PBE0-D3(BJ)//ωB97X-D3(BJ) run on gas-phase reaction Hf(CH3)2Cp2 + cyclo[CH2SiH2CH2SiH2] → Hf(CH2SiH2CH2SiH2(cyclo[CHCHCHCHCH]))(CH3)2Cp, second reactant: a molecular model of a carbosilane ring of two Si; surface modeled: a low-k organosilicate (remark: not checked against measurements; another of the model's groups binds in the highest saddle, which may lie too low; part of the path wasn't followed, so the barrier may be higher) finished: activation enthalpy at 298 K (from separated reactants, singlet path) = 191.4 kJ/mol
r2SCAN-D4//ωB97X-D3(BJ) run on gas-phase ligand-exchange route leading from MoO2F2 + SiH3N(CH3)2 to MoO2(N(CH3)2)F + SiH3F (remark: not checked against measurements) finished: activation enthalpy at 298 K (from separated reactants, singlet path) = -31.7 kJ/mol
ωB97M-V//ωB97X-D3(BJ) run on gas-phase formation of W(SiHCl2)Cl4 and HCl from WCl5 and SiH2Cl2 by silylation (remark: not checked against measurements; strong spin-orbit coupling is left out) finished: activation enthalpy at 298 K (from separated reactants, doublet path) = 127.5 kJ/mol
ωB97M-V//ωB97X-D3(BJ) run on gas-phase reaction WF6 + cyclo[NHSiH2NHSiH2] → W(NHSiH2NHSiH2F)F5, second reactant: a molecular model of a silazane ring of two Si; surface modeled: silicon nitride (remark: not checked against measurements; a structure keeps a stray imaginary mode) finished: activation enthalpy at 298 K (from separated reactants, singlet path) = -5.1 kJ/mol
ωB97M-V//PBE0-D3(BJ) run on gas-phase reaction Y(iBu)3 → YH(iBu)2 + Me2C=CH2 (remark: not checked against measurements; the saddle lies below the separated products) finished: activation enthalpy at 298 K (one step) = 60.6 kJ/mol, Gibbs energy of activation at 298 K and 1 bar (one step) = 60 kJ/mol, Gibbs energy of activation at 500 K and 1 bar (one step) = 61 kJ/mol, Gibbs energy of activation at 700 K and 1 bar (one step) = 61 kJ/mol
ωB97M-V//PBE0-D3(BJ) run on gas-phase reaction Be(OiPr)2 → Be(OH)(OiPr) + propene (remark: not checked against measurements) finished: activation enthalpy at 298 K (one step) = 262.9 kJ/mol, Gibbs energy of activation at 298 K and 1 bar (one step) = 262 kJ/mol, Gibbs energy of activation at 500 K and 1 bar (one step) = 261 kJ/mol, Gibbs energy of activation at 700 K and 1 bar (one step) = 259 kJ/mol
PBE0-D3(BJ)//ωB97X-D3(BJ) run on O-transfer channel of the gas-phase WO2Cl2 + CO reaction leading to WOCl2 + CO2 (remark: the same calculation in ωB97M-V missed its lab check on activation energies; strong spin-orbit coupling is left out) finished: activation enthalpy at 298 K (from separated reactants, triplet path) = 272.2 kJ/mol
ωB97M(2)//PBE0-D3(BJ) run on gas-phase reaction Zr(N(CH3)2)3Cp → ZrH(N(CH3)2)2Cp + CH3NCH2 (remark: the same calculation in ωB97M-V missed its lab check on main-group barriers; the saddle lies below the separated products) finished: activation enthalpy at 298 K (one step) = 177.1 kJ/mol
optB88-vdW//PBE0-D3(BJ) run on gas-phase reaction Al(MeCp)Cl2 → AlHCl2 + cyclo[C(CH2)CHCHCHCH] (remark: the same calculation in ωB97M-V missed its lab check on main-group barriers; the saddle lies below the separated products; a bond opens before this saddle, over an unknown barrier) finished: activation enthalpy at 298 K (one step) = 167.3 kJ/mol
PW6B95-D3(BJ)//ωB97X-D3(BJ) run on the gas-phase abstraction SnCl4 + H → SnCl3 + HCl (remark: the same calculation in ωB97M-V missed its lab check on activation energies) finished: activation enthalpy at 298 K (from separated reactants, doublet path) = 15.4 kJ/mol
ωB97M-V//ωB97X-D3(BJ) run on gas-phase formation of MoO2(C2H5)Br and Al(C2H5)2Br from MoO2Br2 and Al(C2H5)3 via ligand exchange (remark: not checked against measurements) finished: activation enthalpy at 298 K (from separated reactants, singlet path) = -37.3 kJ/mol
r2SCAN-D4//PBE0-D3(BJ) run on the gas-phase reaction ZnBr2 + HF → ZnFBr + HBr (remark: not checked against measurements; the saddle lies below the separated products; the barrier from the reactants' complex may be much higher) finished: activation enthalpy at 298 K (one step, from separated reactants) = 34.9 kJ/mol
ωB97M-V//ωB97X-D3(BJ) run on gas-phase formation of HfClI3 and SiH2ClI from HfI4 and SiH2Cl2 via ligand exchange (remark: not checked against measurements) finished: activation enthalpy at 298 K (from separated reactants, singlet path) = 79.0 kJ/mol
ωB97M(2)//PBE0-D3(BJ) run on gas-phase reaction SiMe3(OMe) + HF → SiMe3F + MeOH (remark: not checked against measurements; the barrier from the reactants' complex may be much higher) finished: activation enthalpy at 298 K (one step, from separated reactants) = 71.4 kJ/mol
CCSD(T)//PBE0-D3(BJ) run on the gas-phase reaction InCl2(NEt2) → InHCl2 + EtN=CHMe (remark: not checked against measurements) finished: activation enthalpy at 298 K (one step) = 143.3 kJ/mol
ωB97M-V//ωB97X-D3(BJ) (ωB97X-V for some structures) run on gas-phase CH3OH activation by Ru(C6H6) through oxidative addition to yield RuH(C6H6)(CH3O) (remark: this method missed its lab check on activation energies) finished: activation enthalpy at 298 K (from separated reactants, singlet path) = 4.0 kJ/mol
ωB97M(2)//PBE0-D3(BJ) run on gas-phase reaction TiCp(NMe2)3 + H2O → TiCp(NMe2)2(OH) + HNMe2 (remark: not checked against measurements; the barrier from the reactants' complex may be much higher) finished: activation enthalpy at 298 K (one step, from separated reactants) = 23.3 kJ/mol
ωB97M(2)//PBE0-D3(BJ) run on gas-phase reaction SiH3Cl → SiHCl + H2 (remark: the same calculation in ωB97M-V missed its lab check) finished: activation enthalpy at 298 K (one step) = 272.2 kJ/mol
r2SCAN-D4//ωB97M-V run on gas-phase reaction Ir(iPr-amd)(chd) + NH3 → Ir(NH2)(chd) + HiPr-amd, chd: 1,3-cyclohexadiene, iPr-amd: N,N'-diisopropylacetamidinato (remark: not checked against measurements; the saddle lies below the separated products; the barrier from the reactants' complex may be much higher) finished: activation enthalpy at 298 K (one step, from separated reactants) = 26.2 kJ/mol
PBE0-D3(BJ)//ωB97X-D3(BJ) run on gas-phase reaction SiCl3(CH2CH2CH3) + Si(OH)(OSiH3)3 → SiCl2(OH)(CH2CH2CH3) + SiCl(OSiH3)3, second reactant: a molecular model of a lone silanol; surface modeled: silica (remark: not checked against measurements; part of the path wasn't followed, so the barrier may be higher; a lower saddle may exist) finished: activation enthalpy at 298 K (from separated reactants, singlet path) = 73.7 kJ/mol
CCSD(T)//ωB97X-D3(BJ) run on the gas-phase protolysis BBr3 + CH3OH → BBr2OCH3 + HBr (remark: the same calculation in ωB97M-V missed its lab check on activation energies; its basis overbinds saddles with such heavy atoms, so the barrier is probably too low) finished: activation enthalpy at 298 K (from separated reactants, singlet path) = 10.7 kJ/mol
PBE0-D3(BJ) run on gas-phase reaction InH2(NEtMe) → InH2(NHMe) + C2H4 (remark: not checked against measurements) finished: activation enthalpy at 298 K (one step) = 264.4 kJ/mol, activation entropy at 298 K and 1 bar (one step) = 11 J/(mol K)
PBE0-D3(BJ) run on gas-phase reaction GeCl3(NHEt) → GeCl3(NH2) + C2H4 (remark: not checked against measurements) finished: activation enthalpy at 298 K (one step) = 290.7 kJ/mol, activation entropy at 298 K and 1 bar (one step) = 7 J/(mol K)
ωB97M-V//PBE0-D3(BJ) run on the gas-phase reaction AsH2(tBu) + HF → AsH(tBu)F + H2 (remark: not checked against measurements; the barrier from the reactants' complex may be much higher) finished: activation enthalpy at 298 K (one step, from separated reactants) = 198.1 kJ/mol, Gibbs energy of activation at 298 K and 1 bar (one step, from separated reactants) = 238 kJ/mol, Gibbs energy of activation at 500 K and 1 bar (one step, from separated reactants) = 266 kJ/mol, Gibbs energy of activation at 700 K and 1 bar (one step, from separated reactants) = 294 kJ/mol
ωB97M-V//PBE0-D3(BJ) run on the gas-phase reaction InMe3 + H2O → InMe2(OH) + CH4 (remark: not checked against measurements; the barrier from the reactants' complex may be much higher) finished: activation enthalpy at 298 K (one step, from separated reactants) = 40.1 kJ/mol, Gibbs energy of activation at 298 K and 1 bar (one step, from separated reactants) = 82 kJ/mol, Gibbs energy of activation at 500 K and 1 bar (one step, from separated reactants) = 111 kJ/mol, Gibbs energy of activation at 700 K and 1 bar (one step, from separated reactants) = 140 kJ/mol
ωB97M-V//ωB97X-D3(BJ) run on gas-phase formation of SiHCl(CH3)2 and SiH2ClCH3 from SiH(CH3)3 and SiH2Cl2 via ligand exchange (remark: not checked against measurements) finished: activation enthalpy at 298 K (from separated reactants, singlet path) = 217.9 kJ/mol
PBE0-D3(BJ) run on the gas-phase reaction Ti(N(CH3)2)4 → Ti(CH3NCH2)(N(CH3)2)2 + HN(CH3)2 (remark: the same calculation in ωB97M-V missed its lab check on main-group barriers; the saddle lies below the separated products) finished: activation enthalpy at 298 K (one step) = 136.7 kJ/mol, activation entropy at 298 K and 1 bar (one step) = -7 J/(mol K)
PBE0-D3(BJ) run on gas-phase reaction SiH3Me → SiH2 + CH4 (remark: the same calculation in ωB97M-V missed its lab check) finished: activation enthalpy at 298 K (one step) = 288.0 kJ/mol, activation entropy at 298 K and 1 bar (one step) = 17 J/(mol K)
r2SCAN-D4//ωB97M-V run on gas-phase reaction Mg(iPr-amd)2 + H2O → Mg(OH)(iPr-amd) + HiPr-amd, iPr-amd: N,N'-diisopropylacetamidinato (remark: not checked against measurements; the saddle lies below the separated products; the reactants first form a complex; a lower saddle may have been missed; the barrier from the reactants' complex may be much higher) finished: activation enthalpy at 298 K (one step, from separated reactants) = -49.6 kJ/mol
ωB97M-V//ωB97X-D3(BJ) run on the gas-phase oxidative addition Rh(acac)(CO) + NH3 → RhH(acac)(NH2)(CO), acac: acetylacetonate (remark: this method missed its lab check on activation energies) finished: activation enthalpy at 298 K (from separated reactants, singlet path) = 1.9 kJ/mol
r2SCAN-D4//PBE0-D3(BJ) run on gas-phase reaction Al(iPr-amd)(CH3)2 → Al(CH3CH(CH2)NC(CH3)NCH(CH3)CH3)(CH3) + CH4, iPr-amd: N,N'-diisopropylacetamidinate (remark: the same calculation in ωB97M-V missed its lab check on main-group barriers) finished: activation enthalpy at 298 K (one step) = 263.1 kJ/mol
r2SCAN-D4//PBE0-D3(BJ) run on the gas-phase reaction SiMe3(NHSiMe3) + NH3 → SiMe2(NH2)(NHSiMe3) + CH4 (remark: not checked against measurements; the barrier from the reactants' complex may be much higher) finished: activation enthalpy at 298 K (one step, from separated reactants) = 192.1 kJ/mol